Calculated properties

the Si2Cl6 adsorbate on the Si termination of TiSi2(111) (C54 structure) with an existing iodine adlayer of 5.1 atoms nm⁻² (slab cell with a surface area of 1.36 nm²) was studied in r2SCAN+rVV10//rev-vdW-DF2 (remark: the same calculation in rev-vdW-DF2 missed its lab check on clean surfaces), where its adsorption energy (negative if bound) equals -0.52 eV and its change in adsorption energy from the clean surface (positive if weaker) equals -0.02 eV.
SiHCl3 adsorbed on Ru/Si-terminated CsCl-type RuSi(110) precovered with 2.1 tmm per nm² (0.97 nm² cell, tmm: trimethylenemethane) was studied in RPBE//rev-vdW-DF2 (remark: the same calculation in rev-vdW-DF2 missed its lab check on clean surfaces; it may split as it lands), where its adsorption energy (negative if bound) equals 0.29 eV.
Within RPBE//rev-vdW-DF2, the SiH3Cl adsorbate on the Si termination of NiSi2(111) with an existing CO adlayer (7.8 CO nm⁻²) (slab cell with a surface area of 1.15 nm²) (remark: the same calculation in rev-vdW-DF2 missed its lab check on clean surfaces; the surface itself rearranges; the layer rearranges into a lower form than its reference; an adsorbed state may be short-lived; the layer has a lower arrangement that the search missed; the layer is metastable) is found to have an adsorption energy (negative if bound) of 0.23 eV and a change in adsorption energy from the clean surface (positive if weaker) of 0.08 eV.
Ni(dmap)2 adsorbed on Al/Ni-terminated NiAl(110) precovered with 1.2 dmap per nm² (1.64 nm² cell, dmap: 1-dimethylamino-2-propoxide) was studied in rev-vdW-DF2 (remark: this method missed its lab check on clean surfaces; the layer has a lower arrangement that the search missed; the search may have missed a lower arrangement of the layer), where its adsorption energy (negative if bound) equals -1.60 eV and its change in adsorption energy from the clean surface (positive if weaker) equals 0.43 eV.
Within rev-vdW-DF2, N2* on Al/Cu-terminated η2-CuAl(001), Miller indices in the b < c < a setting (remark: this method missed its lab check) is found to have an adsorption energy (negative if bound) of -0.20 eV and a formation energy (against NH3(g) and H2(g)) of 1.48 eV.
SiH2(NHtBu)2 adsorbed on a free monolayer of WS2 (intact molecule, surface coverage 0.72 nm^-2) was studied in RPBE-D3//r2SCAN+rVV10 (remark: not checked against measurements), where its adsorption energy (negative if bound) equals -0.75 eV.
Within r2SCAN+rVV10//rev-vdW-DF2, cyclo[C(CCH2)CHCHCHCH] adsorbed on Ni-terminated δ-Ni2Si(100) (axes b < a < c) precovered with 15.3 Si per nm² (slab cell with a surface area of 1.05 nm²) (remark: the same calculation in rev-vdW-DF2 missed its lab check on clean surfaces; the surface itself rearranges) is found to have an adsorption energy (negative if bound) of -2.66 eV and a change in adsorption energy from the clean surface (positive if weaker) of 0.67 eV.
Within vdW-DF2, HCOOH on unpassivated, bare Cu(100) (intact molecule, surface coverage 0.99 nm^-2) (remark: the same calculation in r2SCAN+rVV10 missed its lab check) is found to have an adsorption energy (negative if bound) of -0.36 eV.
ClF3 adsorbed on fluorinated rutile SnO2(110), with 4.7 terminal F and 4.7 bridging F per nm² (coverage 0.78 per nm², intact) was studied in r2SCAN+rVV10 (remark: not checked against measurements; depends on the slab's thickness), where its adsorption energy (negative if bound) equals -0.53 eV.
Within r2SCAN+rVV10, SiMe3Cl adsorbed on fluorinated MgO(111), with 13.1 bridging F per nm² (intact molecule, surface coverage 1.09 nm^-2) (remark: not checked against measurements) is found to have an adsorption energy (negative if bound) of -0.30 eV.
O2 adsorbed on the Rh(111) surface precovered with 9.9 × 10^14 CO/cm² (slab cell with a surface area of 1.01 nm²) was studied in RPBE//rev-vdW-DF2 (remark: the same calculation in rev-vdW-DF2 missed its lab check on clean surfaces), where its adsorption energy (negative if bound) equals 0.10 eV.
Within r2SCAN+rVV10, Si(OEt)4 adsorbed on fluorinated rutile TiO2(110), with 5.2 terminal F and 5.2 bridging F per nm² (intact molecule, surface coverage 0.87 nm^-2) (remark: not checked against measurements; depends on the slab's thickness; the surface is metastable, as it has a lower form; a bond of the surface opens) is found to have an adsorption energy (negative if bound) of -1.70 eV.